DFT results

According to DFT (LDA), a neutral Au-on-S antisite (3-fold site) in V2AuS4 [Imm2] (35-atom cell, from the pure elements) (remark: doubtful: it includes the strain energy of another functional's geometry) has an E_f of 2.8 eV.
At the r2SCAN+rVV10 level, a neutral missing bromine atom in monoclinic TaOCl2Br [C2/m] (vs. pure elements, 30 atoms/cell) shows an E_f of 2.7 eV.
According to DFT (r2SCAN), a neutral missing platinum atom (site 1 of 4) in tetragonal Hf2Pt9Sb [P4/mmm] (vs. pure elements, 24 atoms/cell) has an E_f of 0.5 eV.
At the mBEEF level, a neutral missing copper atom (site 2 of 2) in hexagonal Cu6ZnGa [P-6m2] (vs. pure elements, 24 atoms/cell) (remark: doubtful: it includes the strain energy of another functional's geometry) shows an E_f of 0.8 eV.
According to DFT-PBEsol, a neutral zirconium antisite on the silver site (site 1 of 2) in monoclinic K2Ag2ZrS4 [C2] (vs. pure elements, 36 atoms/cell) has an E_f of 0.0 eV.
At the r2SCAN+D3(BJ)-ATM+SOC level, a neutral antimony antisite on the palladium site (site 2 of 5) in tetragonal Sc3Pd12Sb [P4/mmm] (vs. pure elements, 32 atoms/cell) (remark: doubtful: it includes the strain energy of another functional's geometry) shows an E_f of 2.1 eV.
According to PET-OMAD-S (machine-learned potential), a neutral gallium antisite on the palladium site in tetragonal LaPdGaN [P4/nmm] (vs. pure elements, 32 atoms/cell) has an E_f of 0.5 eV.
At the DFT (r2SCAN) level, a neutral missing selenium atom (next to 3 In) in a sheet of InSe2 (24-atom host supercell, In-rich regime) shows an E_f of 1.3 eV.